Calculated properties

We ran r²SCAN on the 197Au Mössbauer spectrum of La2AuO2 [I4/mmm] and found that its QS(Au) is 3.56 mm/s, its principal component of the electric field gradient at the gold site is 33.5 ×10²¹ V/m² and its EFG asymmetry parameter η at the Au site is 0.00.